transition-state theory on r2SCAN+rVV10 (no better than guessing on published processes) run on TiN(100) (bare) versus OH-terminated a-SiO2 at 4.1 per nm², initial uptake of tricarbonyl(trimethylenemethane)ruthenium with no inhibitor, P_prec = 10 Pa (remark: this method missed its lab check on sticking probabilities; first steps on ideal surfaces, not a film's selectivity; one patch of a glass that a learned potential made; the reference surface relaxed to a lower form; the slab has a lower form; this approach missed its lab check on selectivity) finished: log10 of the uptake rate on TiN(100) over that on SiO2 (150 °C) = 7.2